Q: What does HISS give for the H–Ti complex (H_i–Ti_Hf) in monoclinic hafnium oxide (overall spin moment 1 μB when the defect charge is -2, 2 μB when it is -3) (remark: the pair isn't bound at some charges)?
A: The mass-weighted atomic displacement between the relaxed -2 and -3 charge states is 1.64 amu^½ Å and the maximum ionic displacement between the -2 and -3 charge states is 0.15 Å.

Task: estimate the HSE06-D3(BJ)//r2SCAN+rVV10 with a ωB97M-V cluster correction result for the reaction Si3H8(g) → Si2H5* + SiH3* (dissociative adsorption; Si2H5 goes to the Ge atom and SiH3 to the Sn atom) at neighbouring atoms of two dimers in one row (bare Ge and bare Sn) on otherwise H-passivated Ge(001)-2×1 surface (periodic surface cell, 2.56 nm²) (remark: r2SCAN+rVV10 missed its lab check on barriers; a lower path may exist).
Answer: activation barrier from the adsorbed state 0.81 eV, apparent activation energy (TS relative to the separated reactants) 0.04 eV, reverse reaction barrier 2.30 eV and overall activation energy, largest rise from any state to a later one 0.81 eV

Task: estimate the r2SCAN molecular dynamics result for one impact of a neutral 25 eV Ar atom on α-quartz SiO2(0001) with 9.7 geminal silanols per nm², after adding 5.6 HCl per nm² (incident along the normal, on a line that passes 1.41 Å from Cl 2.6 Å above the top and 1.92 Å from H 2.7 Å above the top, slab at 0 K) (remark: not checked against measurements; a longer run might end differently; one trajectory, not a mean).
Answer: number of unrestored bonds in the slab between the remaining atoms, after relaxing 1 and number of new bonds in the slab between the atoms that remain, after relaxing 1

Q: What does HSE06 give for the Mg–Cl complex (Mg_Si–Cl_C) in 4H-silicon carbide (lowest-energy configuration for each charge state) (remark: not checked against measurements)?
A: The ε(0/-1) − E_VBM at ΔV/V = -1.5% (hydrostatic) is 2.809 eV, the ε(0/-1) − E_VBM at ΔV/V = +1.5% (hydrostatic) is 2.764 eV, the defect level E(0/-1) − E_v, (001) biaxial strain of -2% is 2.768 eV, the defect level E(0/-1) − E_v, (001) biaxial strain of +2% is 2.607 eV, the thermodynamic transition level (0/-1) relative to the valence band maximum, uniaxial stress along [100] giving -1% strain, energetically preferred orientation is 2.720 eV and the thermodynamic transition level (0/-1) relative to the valence band maximum, uniaxial stress along [100] giving +1% strain, energetically preferred orientation is 2.722 eV.

Task: estimate the r2SCAN on r2SCAN+rVV10 geometries result for one Kr atom in amorphous SnO2 network (lowest-energy interstitial site of one cell, centre 2.28 Å from the nearest pristine host atom, shortest contact with the host Kr···O 2.65 Å) (remark: not checked against measurements; a learned potential made the glass).
Answer: E_sol (vs. free gas, < 0 if bound) 1.98 eV

Task: estimate the r2SCAN+rVV10 result for a bilayer of GaSe-type GaInS2 (S-Ga-In-S from the bottom) on GaSe-type GaInS2 (S-In-Ga-S from the bottom) in AbbA CbbC stacking (sites lettered from the bottom, anions in capitals) (remark: not checked against measurements).
Answer: valence band maximum with respect to the top-side vacuum level, at 0.14 of the Γ→K distance -6.527 eV, layer 1 contribution to the VBM (layers counted from the bottom) 50 %, layer 2 contribution to the VBM (layers counted from the bottom) 50 %, conduction band edge at Γ with respect to the vacuum level above the slab -4.552 eV, fraction of the CBM probability density in layer 1 from the bottom 50 % and fraction of the CBM probability density in layer 2 from the bottom 50 %

Task: estimate the r2SCAN+rVV10 result for a bilayer of H-WSTe (S-W-Te from the bottom) in AbA CaC stacking (atomic planes listed from the bottom, A/B/C for anions and a/b/c for cations) (remark: not checked against measurements; rough, as the gap is nearly or fully closed).
Answer: Γ-point valence band edge referenced to the upper vacuum level -3.151 eV, layer 1 contribution to the VBM (layers counted from the bottom) 98 %, layer 2 contribution to the VBM (layers counted from the bottom) 2 %, conduction band edge at K with respect to the vacuum level above the slab -3.118 eV, fraction of the CBM probability density in layer 1 from the bottom 0.00 % and fraction of the CBM probability density in layer 2 from the bottom 100 %

Q: What does ωB97M-V/C-PCM//B3LYP-D4 give for F⁻-mediated splitting of Ge(OH)3-OGe(OH)3 (GeO2 model cluster) at its Ge–O bond under aqueous conditions (4 additional explicit H₂O, etchant at 1 mol L⁻¹, associative reaction path) (remark: this method missed its lab check)?
A: The free energy of the pre-reaction complex with respect to the isolated reactants at 25 °C is -19.0 kJ/mol, the activation free energy from the separated reactants to the first transition state (Ge–F bond formation) at 25 °C is -8.7 kJ/mol, the ΔG of the first intermediate (adduct) vs. separated reactants at 25 °C is -32.2 kJ/mol, the Gibbs free energy change from the isolated reactants to the second transition state (hydrogen transfer) at 25 °C is 39.4 kJ/mol, the G(INT2, adduct) − G(separated reactants) at 25 °C is 25.5 kJ/mol and the free energy of the third transition state (Ge-O bond breaking with hydrogen transfer) with respect to the isolated reactants at 25 °C is 29.3 kJ/mol.

Task: estimate the r2SCAN result for an In atom (bonded to 5 O at 2.02 to 2.27 Å) in amorphous oxide of In and Zn in the atomic ratio 1:2 (quenched sample no. 7, free of defects) (remark: such values missed their lab check, which had only other elements; a learned potential made the glass).
Answer: ¹¹⁵In nuclear quadrupole coupling constant (C_Q) 108 MHz and EFG asymmetry parameter η 0.85

Q: What does optB88-vdW//rev-vdW-DF2 give for the reaction O2* → 2 O* on Ir(111) precovered with 1.9 hfac per nm² (1.61 nm² cell, hfac: hexafluoroacetylacetonate) (remark: the same calculation in rev-vdW-DF2 missed its lab check on clean surfaces' barriers; the clean surface's cell may differ in width)?
A: The ΔE_TS relative to the clean surface (gas-phase reference for both) is 0.13 eV.

Q: What does ωB97X-D3(BJ) give for the reactant complex for gas-phase abstraction from ZrF4 by SiCl3 to give ZrF3 and SiCl3F (doublet state)?
A: The length of the Zr–F bond that is cleaved in the reaction is 1.93 Å, the Mayer bond order of the reaction's scissile Zr–F bond is 0.81, the d(Si–F) for the bond formed by the reaction is 2.81 Å and the MBO of the Si–F bond that forms in the reaction is 0.05.

Task: estimate the HSE06 on r2SCAN geometries result for a Ga atom (bonded to 5 O; 3.41 Å from the defect) at an O vacancy (charge +2; the missing O was bonded to 3 Ga; nearest metals Ga at 1.6 Å, Ga at 2.1 Å, Ga at 2.2 Å, Ga at 3.1 Å and Ga at 3.3 Å) in amorphous form of Ga2O3 (remark: such values missed their lab check; a learned potential made the glass; includes a lasting rearrangement of the glass).
Answer: gallium-71 quadrupolar coupling C_Q 24.1 MHz

Task: estimate the HSE06 result for Mo at the Al position (Mo_Al) in α-alumina in No. 167 (charge +1, spin 1, about C1 symmetry, nucleus: Mo with 6 O at 1.94 to 2.05 Å, part of the defect and with the most spin) (remark: not checked against measurements).
Answer: ⁹⁵Mo quadrupolar coupling constant C_Q -9.08 MHz and EFG asymmetry parameter η 0.56

Task: estimate the HSE06 result for an As vacancy with added 2 H near the interface of Al2O3 on cation-terminated In0.5Ga0.5As(001) (2.0 Å into the In0.5Ga0.5As from interface 1, the upper cation-terminated (001) face of In0.5Ga0.5As against Al2O3) (remark: one site in one model; the passivant doesn't stay bonded at the defect; includes a wider rearrangement of the stack; its depth differs with its charge; this method missed its lab check).
Answer: trap energy E_T − E_V for the +3/+1 transition, with respect to the In0.5Ga0.5As valence band 0.16 eV

Task: estimate the binary-encounter-Bethe (BEB) theory on G0W0 levels//ωB97X-D3(BJ) result for gaseous GeH2(NH3) (name: amminedihydridogermanium) (remark: not checked against measurements).
Answer: electron energy at the peak of the ionisation cross section 56 eV

Q: What does PBEsol give for the band of the torsion of OH bonded to Zr (mixed with the bend of OH bonded to Hf and Zr; one mode per cell) at the reacting site after the step O-HfCl3* + H2O → O-HfCl2(OH)* + HCl (earlier: HfCl4 binds at O-H and loses Cl as HCl) on hydroxylated monoclinic ZrO2(-111), with 4.5 bridging OH per nm² (1.3 nm² cell) (remark: not checked against measurements; the product may have lower forms; rough, from few k-points)?
A: The IR band intensity per simulation cell (sum over both field directions parallel to the surface) is 340 km/mol.

Task: estimate the harmonic transition-state theory on optB88-vdW//rev-vdW-DF2 result for *Mo(NH)(PF3) → *Mo(PF3) + *NH on β-Mo2N(001) (Mo/N-terminated) (remark: the same calculation in rev-vdW-DF2 missed its lab check on barriers; close to its periodic image, so may depend on the cell's size; only an estimate, as no saddle converged).
Answer: log10(k_f/s⁻¹) at 200 °C 10.6, log10(k_f/s⁻¹) at 300 °C 11.3, log10(k_f/s⁻¹) at 400 °C 11.7 and log10 k_b (s⁻¹ per site, unit coverages) at 300 °C 13.1

Task: estimate the r2SCAN result for the F–Be complex (F_i–Be_Ga) in wurtzite gallium nitride (charge 0, C1 symmetry, local vibrational mode: the 4th highest of 5, in a phonon gap).
Answer: kinetic energy distribution (KED) fraction for the Be atom in the defect 0.33, fractional contribution to the kinetic energy of the mode from one nitrogen atom located 1.74 Å from the defect beryllium 0.25, fractional contribution to the kinetic energy of the mode from one nitrogen atom located 1.72 Å from the defect beryllium 0.13, fractional contribution to the kinetic energy of the mode from one nitrogen atom located 1.80 Å from the defect beryllium 0.07 and angle of the mode eigenvector to the crystallographic c axis at the defect's beryllium atom 28 degrees

Q: What does harmonic transition-state theory on RPBE//rev-vdW-DF2 give for the reaction Rh(PF3)* → Rh* + PF3* on Al/Rh-terminated RhAl(110) precovered with 4.0 Al(CH3) per nm² (1.01 nm² cell)?
A: The log10(k_f/s⁻¹) at 200 °C is 1.8, the log10(k_f/s⁻¹) at 300 °C is 3.8, the log10(k_f/s⁻¹) at 400 °C is 5.2 and the log10 k_b (s⁻¹ per site, unit coverages) at 300 °C is 2.3.

Task: estimate the binary-encounter-Bethe (BEB) theory on G0W0 levels//ωB97X-D3(BJ) result for gaseous MgCp2(NH3) (name: amminebis(cyclopentadienyl)magnesium) (remark: this method missed its lab check).
Answer: maximum total ionisation cross section by electron impact 31.7 Å²

Task: estimate the HSE06 result for W at the B position (W_B) in Al7BN8 in No. 8 (ordered phase of the alloy).
Answer: full width at half maximum of the emission band at room temperature for electron capture at charge +2 0.67 eV

Q: What does r2SCAN give for a Zn atom (with a share of the trapped electrons; neighbours O at 1.91, 1.93 and 2.45 Å; nearest metal Ga at 2.39 Å; 2.9 Å from the defect) at interstitial H (charge -1; as a hydroxyl; nearest metals Ga at 2.5 Å, Zn at 2.6 Å, Ga at 2.7 Å, Zn at 2.7 Å and Zn at 2.9 Å) in amorphous oxide of Ga and Zn in the atomic ratio 2:1 (remark: such values missed their lab check; a learned potential made the glass; metals trap two of the electrons; includes a lasting rearrangement of the glass)?
A: The zinc-67 quadrupolar coupling C_Q is 44.1 MHz and the EFG asymmetry parameter η is 0.29.

Task: estimate the rev-vdW-DF2 result for the reaction EtCpH* → (EtCp)* + H* on Al-terminated NiAl(100) (EtCpH: 1-ethylcyclopentadiene) (remark: this method missed its lab check).
Answer: reaction barrier measured from the adsorbed reactant 1.00 eV and transition-state energy relative to the gas-phase reactant -1.73 eV

Task: estimate the HSE06-D3(BJ)//r2SCAN+rVV10 result for the reaction Sb(CH3)3(g) → Sb(CH3)2* + CH3* (dissociative adsorption; Sb(CH3)2 goes to the Si rest atom and CH3 to the Si adatom) at an adatom and the nearest rest atom (bare Si and bare Si) on 2×2 adatom structure of clean Si(111) (periodic surface cell, 1.54 nm²) (remark: r2SCAN+rVV10 missed its lab check on barriers; a spin crossing wasn't calculated; the path was followed in a higher electronic state; the surface has already gained unpaired spins).
Answer: activation barrier from the adsorbed state 1.18 eV

Q: What does r2SCAN give for an O atom (bonded to 3 In and 1 Ga; 3.50 Å from the defect) at interstitial H (charge -1; as a hydroxyl; nearest metals In at 2.4 Å, Ga at 2.4 Å, In at 2.6 Å, In at 2.6 Å and In at 3.1 Å) in amorphous oxide of In and Ga in the atomic ratio 2:1 (remark: not checked against measurements; a learned potential made the glass; metals trap two of the electrons, and in HSE06 such forms are almost never as stable as charge +1; includes a lasting rearrangement of the glass; without the cell's charged background, about 0.2 eV higher per unit of positive charge; with the core hole its sign may differ)?
A: The O 1s XPS binding energy shift (initial-state approximation) referenced to the mean of all O sites in the defect-free film is 0.90 eV and the initial-state O 1s core-level shift (CLS) from the same atom's binding energy in the pristine structure is 0.35 eV.

Task: estimate the LAK + defect scattering theory result for the vacancy–C complex (Va_Cu–C_i) in Cu (copper) in No. 225.
Answer: residual resistivity increase per at.% of defects, dilute limit 8.94 μΩ cm per at.%

Task: estimate the HSE06 (relaxed in HSE06) result for the chlorine-on-oxygen substitutional defect in InGaZnO4 (amorphous, 270 K/ps cooling) (on the oxygen site formerly bound to gallium at 1.84 Å, zinc at 2.05 and 2.18 Å and indium at 2.14 Å, Fermi energy at the conduction band edge, with respect to ½Cl2 and ½O2) (remark: a learned potential made the glass; not checked against measurements; one site in one model; includes a lasting rearrangement of the glass).
Answer: formation energy in charge state +1 2.19 eV

Task: estimate the r2SCAN result for an In atom (bonded to 6 O; 3.90 Å from the defect) at interstitial H (charge -1; as H on metal; nearest metals In at 1.8 Å, Ga at 1.9 Å, In at 2.5 Å, Zn at 2.6 Å and In at 3.2 Å) in amorphous multicomponent oxide with In, Ga and Zn cations in a mole ratio of 2:3:1 (remark: not checked against measurements; a learned potential made the glass; usually not the lowest form at this charge; without the cell's charged background, about 0.2 eV higher per unit of positive charge; with the core hole its sign may differ).
Answer: In 1s XPS binding energy shift (initial-state approximation) referenced to the mean of all In sites in the defect-free film -0.36 eV and initial-state In 1s core-level shift (CLS) from the same atom's binding energy in the pristine structure -0.35 eV

Q: What does HSE06 ΔSCF on r2SCAN geometries give for a Ga atom (with a share of the trapped electrons; neighbours O at 1.89, 1.90 and 1.93 Å; nearest metal In at 2.76 Å; 2.39 Å from the defect) at interstitial H (charge -1; as a hydroxyl; nearest metals Ga at 2.4 Å, Zn at 2.4 Å, Ga at 2.5 Å, Ga at 2.5 Å and In at 2.8 Å) in amorphous multicomponent oxide with In, Ga and Zn cations in a mole ratio of 1:4:1 (remark: not checked against measurements; a learned potential made the glass; metals trap two of the electrons, and in HSE06 such forms are almost never as stable as charge +1; without the cell's charged background, about 0.2 eV higher per unit of positive charge)?
A: The ΔBE(Ga 2p) relative to the Ga mean in the defect-free film is -0.35 eV.

Q: What does r2SCAN ΔSCF on r2SCAN+rVV10 geometries give for a C atom (in C4H13N2OTi; bonded to 3 H and N; C-N 1.44 Å; one of 2 alike) of the adsorbed product of the step O-Ti(NMe2)3* + H2O → O-Ti(NMe2)2(OH)* + HNMe2 (earlier: Ti(NMe2)4 binds at O-H and loses NMe2 as HNMe2) on amorphous Ta2O5 surface at a coverage of 4.7 OH per nm² (0.79 nm⁻² coverage) (remark: its lab check passed, but had no case like this; one small patch, and a learned potential made the glass; the surface is metastable, as it has a lower form; the product may have lower forms)?
A: The C 1s BE (vs. E_vac of the adsorbate-free surface, one-point calibration to experiment) is 290.57 eV.

Task: estimate the collision-limit rate theory on r2SCAN-D4//ωB97X-D3(BJ) result for the gas-phase reaction Ti(NH2)3Cl + NH3 → Ti(NH2)4 + HCl (remark: the same calculation in ωB97M-V missed its lab check on rates; no saddle was found, and the real rate may be far lower).
Answer: log10 of an upper limit on the rate constant (cm³ molecule⁻¹ s⁻¹) at 100 °C in the high-pressure limit -24.2, log10 of an upper limit on the rate constant (cm³ molecule⁻¹ s⁻¹) at 200 °C in the high-pressure limit -20.9, log10 of an upper limit on the rate constant (cm³ molecule⁻¹ s⁻¹) at 300 °C in the high-pressure limit -18.7 and log10 of an upper limit on the rate constant (cm³ molecule⁻¹ s⁻¹) at 400 °C in the high-pressure limit -17.2

Task: estimate the BEEF-vdW on rev-vdW-DF2 geometries result for an ordered monolayer of the carboxylic acid C5H10O2 (R-COOH → RCOO* + H*, R = butyl, H* on a surface anion) on bare RuO2(110) (3.4 molecules per nm², 2 per cell) (remark: not checked against measurements; r2SCAN+rVV10's magnetism here may be an artefact; without spin, though the layer may be magnetic).
Answer: energy of reaction per attached molecule starting from the unfunctionalised substrate and the gas (negative if downhill) -2.10 eV